Computed values

| Crystal | Case | Theory | Remark | out-of-plane polar off-centering of cations relative to anions in cation plane 2 [angstrom] | out-of-plane polar off-centering of cations relative to anions in cation plane 3 [angstrom] | out-of-plane polar off-centering of cations relative to anions in cation plane 4 [angstrom] | out-of-plane polar off-centering of cations relative to anions in cation plane 5 [angstrom] | out-of-plane polar off-centering of cations relative to anions in cation plane 6 [angstrom] | out-of-plane polar off-centering of cations relative to anions in cation plane 7 [angstrom] |
|---|---|---|---|---|---|---|---|---|---|
| ferroelectric o-phase (Pca21) ZrO2 (001) layer between two grounded Zr-terminated ZrB2 (0001) contacts | 8-cation-layer film, ZrB2 (AlB2 structure) strained to the film lattice, abrupt monodomain model, polarization referenced to the cubic fluorite phase and pointing from the first layer to the last | r²SCAN+rVV10 | not checked against measurements; the film became distorted at an interface | 0.26 | 0.27 | 0.27 | 0.27 | 0.27 | 0.11 |